{"formula": "Cl on O's site in amorphous InGaZnO4 (cooled at 3 K/ps)", "case": "mean over sites", "xc": "r²SCAN", "remark": "a learned potential made the glass; not checked against measurements; some of its traps are shallow in r2SCAN, and may ionise in a larger cell", "trap depth E_c − E_t (+/−) [eV]": -0.97}